[r2SCAN + T-matrix and Boltzmann transport] diamond cubic Si [Fd-3m], K on Si's site, neutral, 1 unpaired electron, K relaxed off the site, 1e20 defects/cm³, 300 K, relaxation-time approximation (remark: this method missed its lab check; leaves out scattering by the defect's spin or reorientation; rough, as an atom is too loosely held to be harmonic): phonon frequency at 50% cumulative lattice thermal conductivity = 1.0 THz, phonon mean free path at 50% cumulative thermal conductivity = 1800 nm
[r2SCAN + T-matrix and Boltzmann transport] zincblende Ge0.5Si0.5 [F-43m, No. 216], platinum at an interstitial site (Pt_i), single-mode relaxation time approximation, ordered lattice, neutral defects, n_def = 1e20 cm⁻³, T = 300 K (remark: this method missed its lab check; may not be converged in the phonon mesh; the real, disordered material conducts heat much less well; rough, as an atom is too loosely held to be harmonic): phonon frequency at 50% cumulative lattice thermal conductivity = 2.1 THz, phonon mean free path at 50% cumulative thermal conductivity = 110 nm
[HSE06 (partly with r2SCAN force constants) + T-matrix and Boltzmann transport] gallium monoarsenide (GaAs), tin substitutional on arsenic (Sn_As), charge state +1, 2 unpaired electrons, free-carrier scattering neglected, defect concentration 1 × 10²⁰ cm⁻³, T = 300 K, RTA (remark: the same calculation in r2SCAN missed its lab check on dopants that give free carriers; the defect's scattering is probably a little low; leaves out scattering by the defect's spin or reorientation; rough, as its electronic state depends on the k-points): phonon frequency at 50% cumulative lattice thermal conductivity = 1.4 THz, phonon mean free path at 50% cumulative thermal conductivity = 210 nm
[PBEsol (partly with r2SCAN force constants) + T-matrix and Boltzmann transport] zinc-blende AlAs [F-43m], B on As's site, neutral, 2 unpaired electrons, 1e20 defects/cm³, 300 K, relaxation-time approximation (remark: the same calculation in r2SCAN missed its lab check; leaves out scattering by the defect's spin or reorientation; rough, as its electronic state depends on the k-points; sensitive to a small gap between the defect's levels): phonon frequency at 50% cumulative lattice thermal conductivity = 1.4 THz, phonon mean free path at 50% cumulative thermal conductivity = 280 nm